{"compound": "orthorhombic Cd₃STe₂", "space_group": "No. 44", "method": "r2SCAN", "harmonic average of the effective mass of holes over crystal directions [m₀]": 0.234}
{"compound": "monoclinic Cs₃PSeS₂", "space_group": "No. 8", "system": "Cm atomic arrangement with 33% mixed pairs", "method": "PBEsol", "remark": "doubtful", "harmonic average of the effective mass of holes over crystal directions [m₀]": 2.244}
{"compound": "tetragonal tungsten trioxide", "space_group": "No. 130", "system": "+1.5% uniaxial deformation along [001], cell otherwise fixed", "method": "r2SCAN", "remark": "doubtful", "harmonic average of the effective mass of holes over crystal directions [m₀]": 2.969}
{"compound": "orthorhombic Si₂GeO₆", "space_group": "No. 21", "method": "PBEsol", "remark": "doubtful", "harmonic average of the effective mass of holes over crystal directions [m₀]": 2.997}
{"compound": "orthorhombic perovskite magnesium metagermanate", "method": "rev-vdW-DF2", "remark": "doubtful", "harmonic average of the effective mass of holes over crystal directions [m₀]": 1.453}
{"compound": "C20H8F2Mn2O8S2", "space_group": "P-1", "method": "r2SCAN", "remark": "doubtful", "harmonic average of the effective mass of holes over crystal directions [m₀]": 4.324}
{"compound": "C3H7PO2", "space_group": "P-1", "system": "at 4 GPa", "method": "LDA", "harmonic average of the effective mass of holes over crystal directions [m₀]": 1.648}
{"compound": "monoclinic Ag₂AlGaTe₄", "space_group": "No. 7", "method": "GAM", "harmonic average of the effective mass of holes over crystal directions [m₀]": 0.187}
{"compound": "SrCaTi2O6", "space_group": "I-42m", "method": "r²SCAN+rVV10", "remark": "doubtful", "harmonic average of the effective mass of holes over crystal directions [m₀]": 1.756}
{"compound": "orthorhombic RbAlS₂", "space_group": "No. 71", "method": "r²SCAN+D3(BJ)", "harmonic average of the effective mass of holes over crystal directions [m₀]": 1.393, "optical transition energy (median) [eV]": 7.772}
{"compound": "SnAt2", "space_group": "P63mc", "method": "mBJ+SOC", "harmonic average of the effective mass of holes over crystal directions [m₀]": 0.294}
{"compound": "monoclinic Cu₄Al₂InBS₈", "space_group": "No. 5", "system": "ε_biax = +1% in the (001) plane", "method": "SCAN", "harmonic average of the effective mass of holes over crystal directions [m₀]": 0.918}
{"compound": "tetragonal GaScB₂N₄", "space_group": "No. 119", "method": "r2SCAN", "harmonic average of the effective mass of holes over crystal directions [m₀]": 0.791}
{"compound": "orthorhombic InGaS₃", "space_group": "No. 36", "system": "+2.4% equibiaxial strain in (010), other strain components zero", "method": "rev-vdW-DF2", "harmonic average of the effective mass of holes over crystal directions [m₀]": 0.826, "strain energy Es [meV/atom]": 10.00, "average in-plane stress (σxx + σyy)/2 (tensile > 0) [GPa]": 2.974}
{"compound": "cubic CS₂ (carbon disulfide)", "space_group": "No. 205", "method": "r²SCAN+rVV10", "harmonic average of the effective mass of holes over crystal directions [m₀]": 1.587}
{"compound": "orthorhombic K₄Cu₂AsSb", "space_group": "No. 38", "system": "-1% axial strain in the [100] direction", "method": "PBEsol", "remark": "doubtful", "harmonic average of the effective mass of holes over crystal directions [m₀]": 1.598}
{"compound": "TiPt2S3Se3", "space_group": "R3", "method": "PBEsol", "remark": "doubtful", "harmonic average of the effective mass of holes over crystal directions [m₀]": 1.066}
{"compound": "monoclinic Cd₅SnS₅Se", "space_group": "No. 8", "method": "LDA", "remark": "doubtful", "harmonic average of the effective mass of holes over crystal directions [m₀]": 1.537}
{"compound": "KCd2InS4", "space_group": "I-42m", "method": "PBEsol", "harmonic average of the effective mass of holes over crystal directions [m₀]": 0.560, "polycrystalline shear modulus in the Voigt-Reuss-Hill approximation [GPa]": 7.91, "Young's modulus E in the Hill approximation [GPa]": 22.04, "elastic stiffness c11 [GPa]": 73.12, "elastic stiffness c12 [GPa]": 46.00}
{"compound": "NiAs-type barium oxide", "space_group": "No. 194", "method": "TASK", "harmonic average of the effective mass of holes over crystal directions [m₀]": 0.929}
{"compound": "Cu2ZnCdGa2S6", "space_group": "P1", "system": "+1.2% biaxial strain in the (001) plane", "method": "PBEsol", "harmonic average of the effective mass of holes over crystal directions [m₀]": 0.301, "strain energy Es [meV/atom]": 2.674, "average in-plane stress (σxx + σyy)/2 (tensile > 0) [GPa]": 1.817}
{"compound": "orthorhombic K₂Cu₂STe", "space_group": "No. 38", "method": "MGGAC", "remark": "doubtful", "harmonic average of the effective mass of holes over crystal directions [m₀]": 0.655}
{"compound": "trigonal Al₂TeO₆", "space_group": "No. 162", "system": "ε_biax = -3% in the (112̄0) plane", "method": "PBEsol", "harmonic average of the effective mass of holes over crystal directions [m₀]": 0.888, "strain energy Es [meV/atom]": 27.32, "average in-plane stress (σxx + σyy)/2 (tensile > 0) [GPa]": -16.06}
{"compound": "KBa2O6Cl", "space_group": "R-3m", "method": "PBEsol", "remark": "doubtful: two programs disagree under PBEsol", "harmonic average of the effective mass of holes over crystal directions [m₀]": 2.506}
{"compound": "rhombohedral GeSnSTe", "space_group": "No. 160", "method": "PBEsol", "remark": "doubtful: the gap is so narrow that the bands may be inverted", "harmonic average of the effective mass of holes over crystal directions [m₀]": 0.172}
{"compound": "open-framework silicon (Si24)", "system": "+1.6% axial strain in the [001] direction", "method": "PBEsol", "harmonic average of the effective mass of holes over crystal directions [m₀]": 0.291, "strain energy Es [meV/atom]": 2.086, "uniaxial stress σ (positive in tension) [GPa]": 1.945, "experiment": "unstrained Si (Fd-3m): hole mass = 0.49 m_e (300 K)"}
{"compound": "trigonal LaLuO₃ (lanthanum lutetium oxide)", "space_group": "No. 156", "system": "ε_biax = -1.6% in the (112̄0) plane", "method": "r2SCAN", "harmonic average of the effective mass of holes over crystal directions [m₀]": 1.230}
{"compound": "tetragonal RbBe₄As₃", "space_group": "No. 123", "system": "using the CsBe₄As₃ cell parameters", "method": "BEEF-vdW", "harmonic average of the effective mass of holes over crystal directions [m₀]": 0.272}
{"compound": "monoclinic Bi₄In₄Se₈TeS₃", "space_group": "No. 6", "method": "rev-vdW-DF2", "harmonic average of the effective mass of holes over crystal directions [m₀]": 0.289}
{"compound": "rhombohedral HgZn₃S₂Se₂", "space_group": "No. 160", "method": "LMBJ", "harmonic average of the effective mass of holes over crystal directions [m₀]": 0.510}
{"compound": "trigonal Al₈P₄As₃Sb", "space_group": "No. 156", "method": "PBEsol", "remark": "doubtful: the gap is so narrow that the bands may be inverted", "harmonic average of the effective mass of holes over crystal directions [m₀]": 0.279}
{"compound": "Ca2Ta2O7", "space_group": "Fd-3m", "system": "-1% biaxial strain in the (001) plane", "method": "r2SCAN", "harmonic average of the effective mass of holes over crystal directions [m₀]": 1.708, "strain energy Es [meV/atom]": 2.887, "average in-plane stress (σxx + σyy)/2 (tensile > 0) [GPa]": -3.297}